substitutionally Sn-doped MgZnO2 (Pmc21), Sn_Zn on 3.12% of the Zn sites, 6.6×10²⁰ cm⁻³, ordered-alloy model without spin-orbit coupling, periodic arrangement of neutral dopant atoms, undoped bulk r2SCAN cell dimensions / LAK on r²SCAN geometries (remark: not checked against measurements) / calculated mean energy of the Sn s level in the gap (above the valence band edge): 1.97 eV / calculated bottom of the Sn s level in the gap (above the valence band edge): 1.84 eV / calculated top of the Sn s level in the gap (above the valence band edge): 2.00 eV / filling of the Sn s level in the gap: 100 % / share on Sn of the Sn s level in the gap: 29 %